{"formula": "α-cristobalite SiO2(101) at 4.9 NH2/nm²", "case": "etch step (*O)3SiF + HCl(g) → (*O)2SiClF + *OH (HCl breaking the Si-O back bond), 1.63 nm² surface cell", "xc": "transition-state theory on rev-vdW-DF2//r²SCAN+rVV10", "remark": "r2SCAN+rVV10 missed its lab check on barriers; the surface is metastable, as it has a lower form", "log10 of the rate of crossing the barrier in s⁻¹ (from the gas at 1 Torr, per free site, 25 °C)": -16.4, "log10 of the rate of crossing the barrier in s⁻¹ (from the gas at 1 Torr, per free site, 250 °C)": -8.4, "log10 of the rate of crossing the barrier in s⁻¹ (from the gas at 1 Torr, per free site, 600 °C)": -4.1}
{"formula": "monoclinic zirconium oxide", "sg": "P21/c", "case": "F(O)–N(O) pair, charge -1, spin 1/2, on the O site with 4 Zr at a mean 2.21 Å and the O site with 3 Zr at a mean 2.09 Å, about C1 symmetry, nucleus: Zr with 7 O at 2.05 to 2.30 Å, 3.3 Å from the atom with the most spin", "xc": "HSE06", "remark": "not checked against measurements", "quadrupole coupling eQVzz/h of ⁹¹Zr [MHz]": -21.3, "field-gradient asymmetry η": 0.39}
{"formula": "regular As-As bond with added NH near the interface of Al2O3 on As-terminated In0.5Ga0.5As(001)", "case": "1.2 Å below the upper Al2O3/As-terminated In0.5Ga0.5As(001) interface (interface 1), in the In0.5Ga0.5As", "xc": "HSE06", "remark": "one site in one model; the passivant doesn't stay bonded at the defect", "net spin moment (charge state +2) [μB]": 0.00}
{"formula": "rock-salt magnesia", "case": "B(Mg)–B(Mg) pair, -1 charge state, C_2v configuration", "xc": "RPBE at r²SCAN's lattice", "bond length B-O (the 2nd shortest at the defect) [Å]": 1.454, "bond length B-O (the shortest at the defect) [Å]": 1.453}
{"formula": "Al3Lu", "sg": "Pm-3m", "case": "interstitial O next to a vacancy of Al, in a hole beside the vacant site", "xc": "LAK + defect scattering theory", "remark": "not checked against measurements; another form may be the real one", "residual resistivity in the dilute limit [μΩ cm per at.%]": 18.4}
{"formula": "purple gold", "sg": "Fm-3m", "case": "isolated 3.12 nm thick (111) slab, 27 atomic planes, both surfaces ending in Al 0.87 Å above the adjacent Au plane as cut", "xc": "RPBE on rescaled r²SCAN geometries", "remark": "not checked against measurements", "excess energy over the bulk crystal (0 K) [eV/atom]": 0.071, "excess energy per nominal surface area (0 K) [J/m²]": 0.96}
{"formula": "bare tetragonal SrTiO3(001), SrO-ended", "case": "ordered monolayer of the carboxylic acid C5H10O2 (R-COOH → RCOO* + H*, R = butyl, H* on a surface anion), Γ = 4.95 molecules nm⁻², 3/cell", "xc": "r²SCAN+rVV10 on rev-vdW-DF2 geometries", "remark": "not checked against measurements", "reaction energy per molecule (from the uncoated surface and the gas, negative if favourable) [eV]": -2.41}
{"formula": "In-Ga-Zn oxide (amorphous, 10:1:1 metal atomic ratio)", "case": "O atom (bonded to 4 In; to 3 In without the defect; 2.79 Å from the defect) at an O vacancy holding two H (charge 0; as two H on metals; the missing O was bonded to 2 Ga and 1 Zn; nearest metals Ga at 1.6 Å, Ga at 2.1 Å, Zn at 2.1 Å, Ga at 3.2 Å and In at 3.5 Å)", "xc": "HSE06 on r²SCAN geometries", "remark": "such values missed their lab check; a learned potential made the glass; includes a lasting rearrangement of the glass", "quadrupole coupling C_Q of ¹⁷O [MHz]": 2.56}
{"formula": "amorphous Ga-Zn oxide (Ga:Zn = 5:1)", "case": "O atom (bonded to 2 Ga and 1 Zn; 3.15 Å from the defect) at interstitial H (charge +1; as a hydroxyl; nearest metals Ga at 2.3 Å, Zn at 2.4 Å, Zn at 2.8 Å, Ga at 3.0 Å and Ga at 3.3 Å)", "xc": "r²SCAN", "remark": "such values missed their lab check; a learned potential made the glass", "quadrupole coupling C_Q of ¹⁷O [MHz]": 5.45, "field-gradient asymmetry η": 0.67}
{"formula": "aqueous conversion of [TaO(C5H7O2)2(OH)] (distorted octahedral, singlet, ligand bound by 4 carbonyl O) to [Ta(C5H7O2)2(OH)3] (capped octahedral, singlet, ligand bound by 4 carbonyl O)", "case": "balanced by liquid water; ligand, in any protonation state: acetylacetonate", "xc": "r²SCAN-D4/SMD//B3LYP-D4 with no outer waters", "remark": "not checked against measurements", "standard Gibbs energy change at 25 °C [kJ/mol]": 18.0}
{"formula": "a layer of atomic N on the Ni/Si-terminated NiSi(010) surface", "case": "axes b < a < c, 10.4 N atoms/nm²", "xc": "RPBE on rescaled rev-vdW-DF2 geometries", "remark": "the same calculation in rev-vdW-DF2 missed its lab check on pure metals", "mean adsorption energy per N atom (N taken from gaseous NH3 minus 3/2 H2, negative if exothermic) [eV]": 0.61}
{"formula": "amorphous In-Zn-O with In:Zn = 5:1", "case": "O atom (bonded to 2 In and 2 Zn; 3.02 Å from the defect) at interstitial H (charge +1; as a hydroxyl; nearest metals Zn at 2.5 Å, Zn at 2.5 Å, In at 2.7 Å, In at 2.7 Å and In at 2.8 Å)", "xc": "LAK on r²SCAN geometries", "remark": "such values missed their lab check; a learned potential made the glass; the sign means little, as η is near 1", "quadrupole coupling C_Q of ¹⁷O [MHz]": -1.75}
{"formula": "ZrSiO4", "sg": "I41/amd", "case": "vacancy of O next to interstitial H, charge -1", "xc": "r²SCAN", "remark": "the vacancy's electrons may be shared out unevenly", "Bader charge of O (one atom 3.9 Å from the defect's centre) [e]": -1.49, "Bader charge of O (one atom 4.1 Å from the defect's centre) [e]": -1.50}
{"formula": "Si2N2O", "case": "recoiling Si atom, sinoite structure, axes c < b < a, bonded to 3 N and 1 O, 200-atom cell at 0 K, kicked along [-0.32 1 -0.84], 36° from pointing at a bonded neighbour, on a line that passes 1.0 Å from the O atom 3.6 Å ahead, one trajectory after a recoil of 61.6 eV", "xc": "r²SCAN molecular dynamics", "distance of the struck atom from its site (at 3.29 fs) [Å]": 0.66, "distance of the struck atom from its site (at 4.99 fs) [Å]": 0.96, "distance of the struck atom from its site (at 7.5 fs) [Å]": 1.37, "distance of the struck atom from its site (at 10.95 fs) [Å]": 1.89, "distance of the struck atom from its site (at 16.13 fs) [Å]": 2.62, "distance of the struck atom from its site (at 25.22 fs) [Å]": 3.48}
{"formula": "isolated Tc⁰–Re⁰ atom pair", "case": "minimum-energy electronic state among those found", "xc": "scalar-relativistic r²SCAN", "highest occupied orbital energy (0.35 Å apart) [eV]": -3.81, "highest occupied orbital energy (0.4 Å apart) [eV]": -3.21, "highest occupied orbital energy (0.45 Å apart) [eV]": -3.35, "highest occupied orbital energy (0.5 Å apart) [eV]": -3.47, "highest occupied orbital energy (0.6 Å apart) [eV]": -2.41, "highest occupied orbital energy (0.7 Å apart) [eV]": -4.05}
{"formula": "atomic N adsorbed on bare Si(111), with adatoms and rest atoms (2×2)", "case": "0.65 adsorbates per nm²", "xc": "HSE06-D3//r²SCAN+rVV10", "remark": "the same calculation in r2SCAN+rVV10 missed its lab check", "adsorption energy (negative if bound) [eV]": -5.19, "adsorption energy (against half a free N2 molecule) [eV]": -0.28}
{"formula": "GaAlSb2", "sg": "P-4m2", "case": "Ag(Al), alloy with an ordered atomic arrangement", "xc": "r²SCAN+rVV10", "Bader charge of the Ag atom (defect charge -1) [e]": -0.16, "Bader charge of the Ag atom (defect charge -2) [e]": -0.17}
{"formula": "wurtzite ZnO", "sg": "P63mc", "case": "Li on Zn's site next to Na on Zn's site, in its lowest form at each charge", "xc": "DD-r²SCAN", "remark": "not checked against measurements", "lowest principal value of the elastic dipole (positive if it expands the crystal) (charge -1, Fermi level at the valence band top) [eV]": 2.4, "middle principal value of the elastic dipole (positive if it expands the crystal) (charge -1, Fermi level at the valence band top) [eV]": 3.3, "highest principal value of the elastic dipole (positive if it expands the crystal) (charge -1, Fermi level at the valence band top) [eV]": 3.7}
{"formula": "copper", "sg": "Fm-3m", "case": "Zn_Cu-H_i pair, cell with 108 lattice sites, defect–defect distance 3.99 Å, 1 bridging host atom, H 6-fold coordinated to Cu", "xc": "RPBE on rescaled r²SCAN geometries", "remark": "not checked against measurements", "binding energy (positive if they attract) [eV]": -0.001}
{"formula": "6.25 cat% Y-doped polar orthorhombic HfO2 (Pca21) with charge-compensating vacancies on 1.56% of the oxygen sites and dopants sequentially filling neighboring cation layers perpendicular to the c axis", "case": "lowest unconstrained ferroelectric switching pathway identified for 32 f.u., Hf30Y2O63 supercell, zero external stress", "xc": "HSE06 on r²SCAN+rVV10 geometries", "remark": "not checked against measurements", "switching barrier [meV per formula unit]": 51.3}
{"formula": "amorphous In-Zn-O with In:Zn = 2:1", "case": "O atom (bonded to 3 In and 1 Zn; 2.96 Å from the defect) at interstitial H (charge -1; as H on metal; nearest metals Zn at 1.6 Å, Zn at 2.4 Å, In at 2.7 Å, In at 3.3 Å and In at 3.4 Å)", "xc": "LAK on r²SCAN geometries", "remark": "such values missed their lab check; a learned potential made the glass; usually not the lowest form at this charge", "quadrupole coupling C_Q of ¹⁷O [MHz]": 0.73}
{"formula": "HZO", "sg": "P-1", "case": "Br(O), chemically ordered alloy, 2i lattice site, neighbour shell of 1 Hf, 2 Zr and 1 O with mean radius 2.20 Å", "xc": "DD-RSH-CAM", "distance from the Br atom to its nearest neighbour, O (charge +3) [Å]": 1.94, "displacement of the Br atom from the lattice site (charge +3) [Å]": 1.64}
{"formula": "a 2-atom Nb cluster on bare β-Si3N4(0001)", "case": "lowest flat-lying form", "xc": "r²SCAN+rVV10", "remark": "the surface is metastable, as it has a lower form; the flat form isn't level", "shortest Nb-Nb distance within the cluster [Å]": 2.57, "shortest distance to a surface N atom [Å]": 1.99, "net Bader charge on the cluster [e]": 2.20, "net Hirshfeld spin moment on the cluster [μB]": 1.8, "adhesion energy against the free cluster frozen in this shape (positive if bound) [eV]": 10.70}
{"formula": "tungsten semicarbide", "sg": "P-31m", "case": "interstitial indium (In(i)) diffusion", "xc": "PBEsol on r²SCAN geometries", "remark": "not checked against measurements", "migration barrier (within the (001) plane) [eV]": 1.08, "migration barrier (in all three dimensions) [eV]": 2.69, "solution energy at the highest saddle (against bulk In) [eV]": 8.79}